{"formula": "Sc6TeO12", "sg": "R-3, #148", "case": "element: O", "xc": "r2SCAN-L", "mean oxygen-17 absolute shielding [ppm]": -109, "intersite ¹⁷O chemical shielding spread [ppm]": 166}